First-principles data

Cd5OS4 (I-4m2), Tb on Cd's site, site 4e at 0 0 0.22, in the growth that favours it most; r²SCAN with HSE06 band edges; formation energy at the VBM for charge state +1: -0.19 eV; formation energy at the VBM for charge state 0: 1.53 eV